Compound, Space group, System, Theory, Calculated smallest direct gap [eV]
trigonal ZnHgSeTe, "P3m1, #156", "+3% biaxial strain in the (001) plane, other dimensions held", B1WC, 0.354
hexagonal tungsten dinitride (WN₂), "P6̄m2, #187", -1.2% biaxial strain in the (10-10) plane, N12-SX, 2.280
trigonal Mg₂HgZn₅S₈, "P3m1, #156", -, PBEsol+D3(BJ), 1.271
tetragonal SrHfN₂, "P4/nmm, #129", on the lattice of BaHfN2, r2SCAN+SOC, 1.931